r²SCAN gives Ba2Zn3Ga4Ge (P-4m2) a reflectivity (450 nm) of 56 %, a reflectivity (550 nm) of 54 %, a reflectivity (633 nm) of 57 % and a reflectivity (650 nm) of 56 %.
r²SCAN predicts that Y6Ni2Ir (Immm) has a reflectivity (450 nm) of 51 %, a reflectivity (550 nm) of 55 %, a reflectivity (633 nm) of 55 % and a reflectivity (650 nm) of 55 %.
r²SCAN predicts that Hf2TiNbO (P4/mmm) has an incompressibility of 163 GPa.
r²SCAN gives Pd₃NiTi₂HfAs₄ (Pm) a C46 of 2.2 GPa.
r²SCAN gives MnAg₂GeS₄ (I4̄2m) an absolute value of the nuclear quadrupole coupling constant of sulfur of 23.0 MHz and a highest NQR transition frequency for S of 11.6 MHz.
r²SCAN predicts that the magnesium rhodium boride Mg₂Rh₅B₄ (Fmmm) has an interband contribution to ε_2 at 3 eV of 12 and an interband contribution to ε_2 at 5 eV of 8.0.
r²SCAN predicts that Hg2P2O7·2H2O (P-1) has an incompressibility of 41 GPa.
r²SCAN predicts that Rb2NbO2F3 (Pnma) has a F 2p electron count per atom (filled states) of 5.7 and a centroid of the occupied F 2p PDOS (E_VBM = 0) of -2.50 eV.
HSE06 gives C₁₂H₈CdI₂N₄O (P2₁) a theoretical bandgap of 2.9 eV.
r²SCAN predicts that Mn₃Pt₁₂In intermetallic (P4/mmm) has a formation energy from the elements of -0.5 eV per atom.
r²SCAN predicts that the palladium plutonium oxide Pd₂PuO₆ (P3̄1m) has an ab-plane effective electron mass of 8.3 m_0 and a c-axis electron effective mass of 29 m_0.
r²SCAN predicts that TiVMn₂ intermetallic (Fm3̄m) has a μ_0M_s of 0.19 T and a spin polarization at the Fermi level of -67 %.
r2SCAN+rVV10 gives the barium neptunium chloride Ba₂NpCl₈ (C2/m) an energy above the convex hull of 27 meV/atom, a cohesive energy of 4.42 eV per atom, a ρ of 4.46 g cm⁻³ and a DFT+SOC formation energy of -2.615 eV per atom.
r²SCAN predicts that the zirconium nickel boride ZrNi₂B₂ (I4/mmm) has an absolute value of the nuclear quadrupole coupling constant of nickel of 0.789 MHz, a highest NQR transition frequency for Ni of 0.395 MHz, an electric field gradient V_zz at B of -0.15 ×10²¹ V/m², a B-site field-gradient asymmetry parameter of 0.00, an absolute value of the nuclear quadrupole coupling constant of boron of 0.150 MHz and a highest NQR transition frequency for B of 0.075 MHz.
r²SCAN predicts that V₄Ge₂C (Pbam) has a theoretical bandgap of 0.0 eV.
r²SCAN gives ScPt5Ga (P4/mmm) a C11 of 292 GPa, a C12 of 169 GPa, a C13 of 154 GPa, a C33 of 258 GPa, a C44 of 92.2 GPa and a C66 of 118 GPa.
r2SCAN+rVV10 gives NaNbO₇Se₂ (Cmc2₁) a G of 33.8 GPa, a modulus of elasticity in tension of 79.4 GPa, a Poisson's ratio ν of 0.17, a ρ of 4.25 g cm⁻³, a bulk modulus of 37.1 GPa and a universal anisotropy index A^U of 1.5.
r²SCAN predicts that CrSbTe (P2₁3) has a Cr 3d electron count per atom (filled states) of 4.9, a centroid of the occupied Cr 3d PDOS (E_VBM = 0) of -1.69 eV, a Sb 5s electron count per atom (filled states) of 1.7, a centroid of the occupied Sb 5s PDOS (E_VBM = 0) of -8.58 eV, a Sb 5p electron count per atom (filled states) of 3.5 and a centroid of the occupied Sb 5p PDOS (E_VBM = 0) of -2.09 eV.
r²SCAN predicts that NbCoPt2 (P4/mmm) has a ratio of absorption cross-section to particle volume for a small sphere suspended in water at wavelengths of 400 to 700 nm of 8.2 μm²/μm³ and a ratio of absorption cross-section to particle volume for a small sphere suspended in water at wavelengths of 700 to 1350 nm of 3.1 μm²/μm³.
r²SCAN gives Sr2Ag7Sn (P-4m2) a C11 of 60.7 GPa, a C12 of 48.8 GPa, a C13 of 59.1 GPa, a C33 of 84.4 GPa, a C44 of 14.9 GPa and a C66 of 14.3 GPa.
r²SCAN gives ordered CuIn₀.₅Al₁.₅ (P4̄m2) a formation energy from the elements of -0.1 eV per atom.
r²SCAN predicts that the hafnium tantalum silicide HfTa₂Si₂ (P4/mbm) has an interband contribution to ε_2 at 3 eV of 15 and an interband contribution to ε_2 at 5 eV of 12.
r2SCAN+U predicts that Fe4GeO8 (C2/m) has an electron band mass of 14.00 m_0.
r²SCAN gives the calcium tin nitride Ca₇Sn₃N₂ (Cmmm) a mean atomic volume of 24 Å³ per atom.